Computed values

According to r²SCAN, monoclinic Li2Y2NpS6 in #12 has a convex hull distance ΔE_hull of 28 meV per atom, a cohesive energy of 5.07 eV atom⁻¹, a ρ of 4.14 g cm⁻³ and a heat of formation with spin-orbit effects included of -2.028 eV atom⁻¹.